Na5PS4Br2 (Amm2) / r2SCAN+rVV10 / magnetic moment 0.00 μB/atom
CuCo2Te (No. 99) / DFT (r2SCAN) / density 7.54 g cm⁻³ / formation energy with respect to competing phases 144 meV atom⁻¹ / cohesive energy Ec 3.83 eV per atom / DOS at EF 0.60 per eV per atom
Cr2Ni5O8 (No. 2) / r2SCAN+U / magnetic moment 0.53 μB/atom
NaH2S3 (No. 1) / r2SCAN+rVV10 / shear elastic modulus 6 GPa / E 15 GPa
Mg45ScNd12 (No. 160) / DFT (r2SCAN) / density 3.18 g cm⁻³ / formation energy with respect to competing phases 31 meV atom⁻¹ / DOS at EF 0.73 per eV per atom
Ba6SnO2 (C2/m), (11-2) surface / r2SCAN+rVV10 / vacuum work function 2.31 eV
CsHf2N3 (I4/mmm) / DFT (r2SCAN) (remark: with most of the surface rearranged) / Wulff shape elongation 1 / flatness of the Wulff polyhedron 1.16 / relative area of the most exposed facet family in the Wulff construction 49 % / mean surface energy of the equilibrium morphology 0.95 J m⁻² / formation energy at a particle size of 5 nm -1.310 eV per atom / Wulff shape sphericity Ψ 0.91
Pt6Mn5Sb5 (No. 82), (121) surface / DFT (r2SCAN) / γ_surf 1.00 J m⁻²
Ga4Sb3S4 (No. 149) / r2SCAN+D4 / magnetic moment 0.00 μB/atom
GaGeSe4 (No. 121) / r2SCAN+rVV10 / atomic volume 26.0 Å³ per atom
Cu6Dy4S9 (No. 164) / DFT (r2SCAN) / r2SCAN electronic dielectric constant 7.94
MgPtGe (P-62m) / DFT (PBEsol) / magnetic moment 0.00 μB/atom